Calculated properties

Formula; Space group; Theory; Volume per atom [Å³ per atom]
F6ScZr; R-3m, No. 166; r2SCAN; 17.4
Cu2Zn2Al4Te9; P1; r2SCAN+rVV10; 28.6
B2Os7Zn; P3m1, No. 156; PBE; 12.8
LiSe2Tl; P-3m1, No. 164; HSEsol; 21.8
AuClSr; P4/nmm, No. 129; r2SCAN+rVV10; 27.5
Lu2PH3; P-3m1; r2SCAN; 12.1
Al2PtRh; P2_1, No. 4; r2SCAN; 14.1
Ir2P2Pm; P4/nmm, No. 129; r2SCAN; 16.4
CsF3; Pnnm; r2SCAN; 25.2
AuNaO2; C2/m, No. 12; PBE; 14.2
Mg6O8Pt; Fm-3m, No. 225; r2SCAN+rVV10; 10.0
CoGa3GdZn; Cmcm, No. 63; r2SCAN+rVV10; 16.5
CuI3O9; P6_3, No. 173; r2SCAN+rVV10; 14.0
F11Mn4; P1, No. 1; r2SCAN+U+rVV10; 13.2
H4N6OS4; C2/m, No. 12; r2SCAN+D4; 12.3
Al2Ba2LaNbO9; P-3m1, No. 164; r2SCAN; 12.1